Computed values

When the Ga–Pt complex (GaSi–PtSi) in diamond cubic elemental silicon (space group Fd-3m, #227) (q = +1) is calculated with r2SCAN (remark: such values missed their lab check; one k-point can split like atoms by about 0.3 eV; the frozen core may make Si's shifts 10 to 20% too large), the initial-state chemical shift of the silicon 2p binding energy with respect to the defect-free host, averaged over 3 atoms 3.0 Å from the defect centre (3rd of 3 environments at that distance in descending order of value) is 0.09 eV, the Si 2p binding-energy shift from the defect-free crystal in the initial-state approximation (average of 2 atoms 3.0 Å from the defect center, 2nd highest shift of 3 distinct groups at that distance) is 0.62 eV, the initial-state Si 2p BE shift vs. pristine bulk (one atom at 3.0 Å from the defect center, highest-valued of 3 distinct environments there) is 0.70 eV, the Si 2p binding-energy shift from the defect-free crystal in the initial-state approximation (average of 5 atoms 4.0 Å from the defect center) is 0.30 eV, the Si 2p binding-energy shift from the defect-free crystal in the initial-state approximation (average of 3 atoms 4.8 Å from the defect center) is 0.21 eV and the Si 2p binding-energy shift from the defect-free crystal in the initial-state approximation (average of 2 atoms 4.9 Å from the defect center) is 0.30 eV.
We ran r2SCAN on the As–F complex (As_Si–F_i) in α-quartz silicon(IV) oxide (q = 0) (remark: such values missed their lab check) and found that its initial-state chemical shift of the silicon 2p binding energy for one atom 4.0 Å from the centre of the defect, referenced to the perfect lattice is 0.04 eV and its initial-state chemical shift of the oxygen 1s binding energy for one atom 5.3 Å from the centre of the defect, referenced to the perfect lattice is -0.30 eV.
When a substitutional Ge impurity at the Hf site (GeHf) in zircon-type hafnium(IV) silicate (q = 0) is calculated with r2SCAN (remark: such values missed their lab check; the frozen core may make Si's shifts 10 to 20% too large), the initial-state chemical shift of the silicon 2p binding energy for one atom 2.8 Å from the centre of the defect, referenced to the perfect lattice is 0.20 eV, the initial-state chemical shift of the silicon 2p binding energy for one atom 3.3 Å from the centre of the defect, referenced to the perfect lattice is -0.49 eV, the Si 2p binding-energy shift from the defect-free crystal in the initial-state approximation (average of 2 atoms 3.4 Å from the defect center) is 0.24 eV and the initial-state chemical shift of the silicon 2p binding energy for one atom 3.6 Å from the centre of the defect, referenced to the perfect lattice is 0.28 eV.
We ran r2SCAN on a vacancy of Si in 4H-SiC (space group P63mc) (4H polytype, charge -4, on the Si site with 4 C at 1.88 to 1.89 Å) (remark: such values missed their lab check; the frozen core may make Si's shifts 10 to 20% too large) and found that its initial-state chemical shift of the silicon 2p binding energy with respect to the defect-free host, averaged over 5 atoms 3.0 Å from the defect centre (3rd of 3 environments at that distance in descending order of value) is -1.91 eV, its Si 2p binding-energy shift from the defect-free crystal in the initial-state approximation (average of 4 atoms 3.0 Å from the defect center, 2nd highest shift of 3 distinct groups at that distance) is -1.87 eV and its Si 2p E_B(defective) − E_B(pristine), initial state only, 3-atom average for the highest-valued of 3 kinds of site at 3.0 Å from the defect centre is -1.80 eV.